First-principles data

## zinc-blende SiGe (F-43m), Ga on Si's site next to interstitial H, an ordered alloy, charge -1, spin 1/2, about Cs symmetry, nucleus: H with 1 Si at 1.58 Å and 1 Ge at 1.72 Å, part of the defect, 1.58 Å from the atom with the most spin
hybrid DFT (HSE06) results
remark: this charge is never the stable one; probably depends on the cell's size
¹H Fermi contact coupling: -35.1 MHz
¹H dipolar hyperfine coupling T (A∥ = a_iso + 2T): 8.41 MHz
atomic spin population (Voronoi partitioning): 0.054 electrons
s-orbital spin population in the atom's PAW sphere: -0.009 electrons
atomic p spin population ρp (PAW sphere): 0.005 electrons

## the product complex of the gas-phase ligand exchange YCl3 + SiH2I2 → YCl2I + SiH2ClI, singlet
PBE0-D3(BJ)//ωB97X-D3(BJ) results
remark: not checked against measurements
enthalpy change from the free reactants at 298 K: -71.2 kJ/mol

## hydroxylated m-HfO₂(1̄11) with 2.3 terminal and 2.3 bridging OH groups per nm², band of the Hf-O stretch of OH bonded to two Hf (one mode per cell) at the reacting site after the step O-MoF5* + H2O → O-MoF4(OH)* + HF (earlier: MoF6 binds at O-H and loses F as HF), 1.3 nm² cell
rev-vdW-DF2 results
remark: other bonds also changed, which the equation doesn't show; the product may have lower forms
⟨d⟩ of the stretching bonds: 2.110 angstrom

## interstitial Mn atom in fluorinated silicate glass (SiOF) containing 7% F, charge +1, Fermi level at mid-gap, mean over cells' lowest sites
DFT (r2SCAN) results
remark: not checked against measurements; the glass is a bond-switching model
solution energy with respect to elemental bulk Mn: 1.90 eV
solution energy relative to a free Mn atom: -1.33 eV

## dissociation of adsorbed PF₂O into adsorbed PFO and F on Co(0001)
r2SCAN+rVV10//rev-vdW-DF2 results
remark: not checked against measurements
reaction energy relative to isolated adsorbed species, without coadsorbate interactions: 0.30 eV

## amorphous Ga-Zn mixed oxide with a molar Ga-to-Zn ratio of 1:2, O atom (bonded to 2 Ga and 1 Zn; 3.73 Å from the defect) at interstitial H (charge +1; as a hydroxyl; nearest metals Ga at 2.3 Å, Zn at 2.4 Å, Ga at 2.4 Å, Ga at 2.6 Å and Zn at 2.7 Å)
DFT (r2SCAN) results
remark: not checked against measurements; a learned potential made the glass; without the cell's charged background, about 0.2 eV higher per unit of positive charge; with the core hole its sign may differ
initial-state oxygen 1s core-electron binding energy minus its mean value in the film without defects: 0.26 eV
initial-state O 1s core-level shift (CLS) from the same atom's binding energy in the pristine structure: 0.22 eV

## gaseous NiCl2, name: nickel dichloride
binary-encounter-Bethe (BEB) theory on G0W0 levels//ωB97X-D3(BJ) results
remark: not checked against measurements
maximum total ionisation cross section by electron impact: 9.49 Å²
electron ionization (EI) cross-section peak energy: 80 eV

## amorphous Ga-Zn mixed oxide with a molar Ga-to-Zn ratio of 2:1, O atom (bonded to 3 Ga and 1 Zn; 2.76 Å from the defect) at an O vacancy holding one H (charge +1; as H on metal; the missing O was bonded to 2 Ga and 2 Zn; nearest metals Ga at 1.7 Å, Ga at 2.2 Å, Zn at 2.5 Å, Zn at 2.5 Å and Zn at 2.9 Å)
DFT (r2SCAN) results
remark: not checked against measurements; a learned potential made the glass; without the cell's charged background, about 0.2 eV higher per unit of positive charge; with the core hole its sign may differ
initial-state oxygen 1s core-electron binding energy minus its mean value in the film without defects: 0.25 eV
initial-state O 1s core-level shift (CLS) from the same atom's binding energy in the pristine structure: 0.03 eV

## cubic yttria, Sb-for-Y substitution, on the Y site with 6 O neighbours at a mean 2.28 Å, net spin 0 μB at charge 0 and 1 μB at charge -1, in a metastable form at charge -1
DD-r2SCAN results
remark: one charge is never the lowest (negative U); the carrier changes its orbital on the way; from an extrapolated curve; such barriers missed their lab check, and real ones can be far lower
classical thermal barrier for electron capture from the 1D configuration-coordinate model, starting charge state 0: 0.11 eV
Marcus barrier for conduction-band electron capture by the 0 charge state: 0.09 eV

## B1 magnesium oxide, Pt-for-Mg substitution, charge +1, spin 1/2, about D4h symmetry, nucleus: Pt with 6 O at 2.06 to 2.26 Å, part of the defect and with the most spin
PBEsol on HSE06 geometries results
atomic spin population (Voronoi partitioning): 0.559 electrons

## amorphous-phase GeSe₂, one NH3 molecule, at one cell's bottleneck, centred 2.56 Å from the nearest atom of the undisturbed glass, closest contact H to Se 2.45 Å
rev-vdW-DF2 on r2SCAN+rVV10 geometries results
remark: not checked against measurements; a learned potential made the glass; a lower path may be missing
Ea for permeation (highest transition state on the easiest route through the glass vs. the free gas): 0.17 eV
diffusion activation energy ED (maximum along the most favourable pathway through the glass, measured from the most stable site): 0.57 eV

## La/V co-substituted Pca2₁ ZrO₂ (La on 3.12% of cation sites, V on 3.12% of cation sites), stress-free, one quasi-random Zr30LaVO64 cell, uniform polarization reversal through the tetragonal structure
DFT (r2SCAN) results
remark: not checked against measurements
energy barrier to polarisation reversal, ΔEb: 19.0 meV per formula unit
E_reversed − E_initial (dopants fixed in place): -9.1 meV per formula unit
switched charge density along c divided by two (Ps): 44.5 μC/cm²

## atomic H overlayer on CoSi₂(110) with mixed Co/Si termination, 9.9 H atoms/nm²
rev-vdW-DF2 results
remark: this method missed its lab check on pure metals; metastable, as a structure with another adatom moved lies lower
average H binding energy per atom relative to gas-phase ½ H₂, negative when exothermic: -0.30 eV

## Si(100)-(2×1), with one OH and one H on each dimer, and every OH on the same side of the row, O atom (in a molecule with no bond to the surface; bonded to C; accepting an H bond from O) of intact adsorbed CF3COOH, coverage 0.85 per nm²
r2SCAN+rVV10 results
remark: the surface is metastable, as it has a lower form; at best metastable, as a reacted form is lower
internuclear distance of the oxygen-carbon bond: 1.21 angstrom
length of the hydrogen bond accepted from oxygen, measured between H and the acceptor: 1.81 angstrom
z − z(top heavy atom of the adsorbate-free surface): 0.3 angstrom

## Ge(100)-(2×1) with two H atoms per dimer, one at each end, surface Ge atom (bonded to 3 Ge, and to Si of the adsorbate; 0.1 Å above the adsorbate-free surface's top heavy atom) beside the adsorbed product of the step Ge-H* + SiH(NMe2)3 → Ge-SiH(NMe2)2* + HNMe2, coverage 0.78 per nm²
PBEsol ΔSCF on r2SCAN+rVV10 geometries results
remark: its lab check passed, but had no case like this; a 3p hole stands in for the 3d one; the product may have lower forms
Ge 3d5/2 BE (vs. E_vac of the adsorbate-free surface, one-point calibration to experiment): 33.57 eV
ΔEB(Ge 3d5/2) relative to the substrate line: -0.13 eV

## amorphous In-Ga-Zn-O (In:Ga:Zn = 3:2:1), Zn atom (bonded to 4 O; 3.53 Å from the defect) at an O vacancy (charge +2; the missing O was bonded to 1 In and 2 Ga; nearest metals In at 2.3 Å, Ga at 2.3 Å, Ga at 2.4 Å, In at 2.9 Å and In at 3.4 Å)
HSE06 on r2SCAN geometries results
remark: such values missed their lab check; a learned potential made the glass; includes a lasting rearrangement of the glass
⁶⁷Zn quadrupole coupling constant (C_Q): 23.8 MHz

## amorphous InGaZnO4, In atom (bonded to 5 O; 3.27 Å from the defect) at interstitial H (charge +1; as a hydroxyl; nearest metals In at 2.5 Å, Zn at 2.5 Å, Zn at 2.5 Å, Ga at 2.8 Å and Zn at 3.1 Å)
LAK on r2SCAN geometries results
remark: such values missed their lab check, which had only other elements; a learned potential made the glass
QCC C_Q for In-115: 186 MHz

## clean InAs(110) surface, neutral Sb atom on As's site, 1.57 nm² cell
r2SCAN+rVV10 results
average distance from the antimony atom in the uppermost atomic layer to the host atoms bonded to it: 2.80 angstrom
mean Sb–host bond distance with Sb in the 2nd atomic layer: 2.78 angstrom
average antimony–host bond length (antimony in the third atomic layer): 2.79 angstrom
mean length of the Sb atom's bonds to the host in the fourth atomic layer: 2.77 angstrom
d_avg of the Sb–host bonds with Sb in atomic layer 6: 2.77 angstrom

## the aqueous cleavage of the Si-O bond of Si(OH)F2-OSi(OH)3 (a cluster model of SiO2) by water (helped by NH3), 3 further explicit waters, etchant at 1 mol/L, associative path
ωB97M-V/C-PCM//B3LYP-D4 results
remark: this method missed its lab check
activation free energy at 25 °C (largest rise from the reactants or any earlier minimum): 54.7 kJ/mol
log10 of the reaction rate per bond in 1/s from the Eyring equation at 25 °C with 1 M etchant: 3.2

## HZO (Pc), Sr-F pair (Sr_Hf–F_O), polar orthorhombic phase, Hf and Zr in alternate (001) planes, charge 0, spin 1/2, on the O site with 2 Hf and 1 Zr at a mean 2.11 Å, about C1 symmetry, nucleus: F with 1 Zr at 2.15 Å, 1 Hf at 2.17 Å, 1 Sr at 2.25 Å and 1 O at 2.35 Å, part of the defect, 5.23 Å from the atom with the most spin
hybrid DFT (HSE06) results
remark: this charge is never the stable one; the defect's images may have set the spin's place; in a test radical the isotropic part was over 25% off the all-electron value
Fermi contact hyperfine constant for ¹⁹F: -0.31 MHz
axial component b of the fluorine-19 hyperfine interaction (A∥ = a_iso + 2b): 2.23 MHz

## reaction Ir(Me-amd)(CO)2* → Ir(Me-amd)(CO)* + CO* on Ir(111) precovered with 11.2 Al per nm², 1.61 nm² cell, Me-amd: N,N'-dimethylacetamidinate
rev-vdW-DF2 results
remark: this method missed its lab check on clean surfaces' barriers; the barrier may be far too high, as the path may not begin at the reactant's lowest pose; the surface itself rearranges; the search may have missed a lower arrangement of the layer; it binds differently on the clean surface
transition-state destabilisation relative to the clean surface, both energies referenced to the gas (positive = less stable): 1.03 eV

## orthorhombic palladium monosilicide (Pnma), unsupported (010) film with a thickness of 0.86 nm, made, 5 atomic layers, 300 K, current along [100], by projection on atomic spheres
DFT (r2SCAN) results
fraction of the ballistic conductance carried by layer 1 from the top (Pd/Si): 24.3 %
fraction of the ballistic conductance carried by layer 2 from the top (Pd/Si): 18.0 %
fraction of the ballistic conductance carried by layer 3 from the top (Pd/Si): 15.4 %

## gaseous SeOBr2, name: dibromooxoselenium
G0W0@ωB97X-D3(BJ)//ωB97X-D3(BJ) results
remark: not checked against measurements
binding energy of occupied level 10 counted down from the HOMO, degenerate levels counted once: 21.3 eV
binding energy of occupied level 11 counted down from the HOMO, degenerate levels counted once: 24.7 eV
binding energy of occupied level 12 counted down from the HOMO, degenerate levels counted once: 25.7 eV
binding energy of occupied level 13 counted down from the HOMO, degenerate levels counted once: 31.4 eV

## rutile tin dioxide, Hg-for-Sn substitution, in its lowest form at each charge
DFT (r2SCAN) results
remark: the supercell may bias an open shell's anisotropy; not checked against measurements
lowest principal value of the force dipole tensor at defect charge q = 0 (positive when it dilates the crystal): 5.2 eV
intermediate eigenvalue of the elastic dipole tensor in charge state 0 (positive for lattice expansion): 5.8 eV
largest eigenvalue of the defect force-dipole tensor at charge 0 (positive when the defect expands the lattice): 9.2 eV